First-principles data

[rev-vdW-DF2] hydroxylated (101) face of α-cristobalite SiO2 with 4.9 OH nm⁻² present as single silanols, band of the bend of OH bonded to Si (mixed with the Si-O stretch of OH bonded to Si; motion of the slab's own bonds; 2 modes per cell) at the reacting site before the step O-H* + HfI4 → O-HfI3* + HI, computational cell 1.6 nm² in area (remark: such values missed their lab check in r2SCAN+rVV10): intensity-weighted mean harmonic frequency = 977 1/cm
[optB88-vdW//rev-vdW-DF2] SiH(CH3)3(ads) → Si(CH3)3(ads) + H(ads) on Mo(110) at an I precoverage of 5.3 nm⁻², slab area 1.12 × 10⁻¹⁴ cm² per cell (remark: the same calculation in rev-vdW-DF2 missed its lab check on clean surfaces' barriers; the clean surface's value is doubtful; it binds differently on the clean surface): change in apparent activation energy relative to the clean surface, both measured from the gas phase = 0.58 eV
[ωB97M-V/SMD//B3LYP-D4] H2O2-mediated Al-N cleavage of cluster AlCl2(H2O)-NHAl(OH)2(H2O) (modelling AlN) in aqueous solution, O-O bond kept, 3 additional explicit waters, etchant concentration 1 mol/L, via initial coordination of the entering group to the metal (remark: this method missed its lab check; the metal has fewer neighbors than in many solids, so may react far more easily than its film; the metal may hold too few waters; ωB97M-V's barriers on metals are below measured ones; forms with a further bridge, which can be much lower, were left out): Gibbs free energy barrier at 25 °C (largest rise from the reactants or any preceding minimum) = 77.0 kJ/mol, log10 of the reaction rate per bond in 1/s from the Eyring equation at 25 °C with 1 M etchant = -0.7
[r2SCAN on HSE06 geometries] monoclinic ZrO2 in P21/c, pair made of substitutional magnesium on the zirconium site and substitutional carbon on the oxygen site (MgZr–CO), net charge +1, electron spin 1/2, host O site with 3 bonds to Zr averaging 2.09 Å, symmetry close to C1 (remark: this charge is never the stable one): summed spin population Σρ(C) = 0.53 electrons, summed spin population Σρ(Mg) = 0.08 electrons, summed spin population Σρ(O) = 0.25 electrons, summed spin population Σρ(Zr) = 0.14 electrons